Simulation summary

We ran G0W0@ωB97X-D3(BJ)//ωB97X-D3(BJ) on gaseous CF3CF2CHF2 (name: 1,1,1,2,2,3,3-heptafluoropropane) (remark: not checked against measurements) and found that its binding energy of occupied level 9 (counted from the highest, with levels of like energy grouped) is 20.5 eV, its binding energy of occupied level 10 (counted from the highest, with levels of like energy grouped) is 21.4 eV, its binding energy of occupied level 11 (counted from the highest, with levels of like energy grouped) is 21.7 eV, its binding energy of occupied level 12 (counted from the highest, with levels of like energy grouped) is 23.2 eV, its binding energy of occupied level 13 (counted from the highest, with levels of like energy grouped) is 24.8 eV and its binding energy of occupied level 14 (counted from the highest, with levels of like energy grouped) is 26.9 eV.